Calculated properties

[r²SCAN+D3(BJ)-ATM] ZrBrCl (P21/m): V/N = 24.2 Å^3/atom
[HSE06] AuPd2La5 (I4/mcm), neutral Pd-on-Au antisite, 32-atom cell: D(E) averaged from about 0.4 eV below to about 0.4 eV above EF = 0.881 states/eV per atom
[HSE06@PBE] MoW3S7Se (Pm): calculated lowest direct bandgap = 2.082 eV
[AM05] Zn3Cu2MgO6 (P31m) (remark: doubtful: it includes the strain energy of another functional's geometry): E_f = -1.33 eV/atom
[r2SCAN] L10 CuAu, Ga incorporated on the Cu sublattice, 1 in 16 (remark: doubtful: the k-mesh, or the interpolation on it, may be too coarse): a-axis length = 2.925 Å, c-axis length = 3.417 Å, average distance from the dopant site to its 12 nearest neighbors = 2.783 Å
[HSE06] Ba2SrSeO6 (Fm-3m), (110) surface, 8.8 Å film: γ_surf = 1.17 J/m2
[HSE06] AlGa2Sr2 (C2/m), Cu incorporated on the Ga sublattice (9-fold site), 1 in 12: D(E) averaged from about 0.4 eV below to about 0.4 eV above EF = 0.393 states/eV per atom
[PBEsol] InGa2N2As (P3m1), Eu substituting for In (site 2 of 2), 1 in 8 (remark: doubtful): net spin magnetic moment per cell = 6.457 μB, largest single-site spin moment (m_max) = 6.292 μB